[r2SCAN] Rb4Te3Se [Pm]: ⟨d⟩ from the Rb site to its 11 NNs = 3.784 angstrom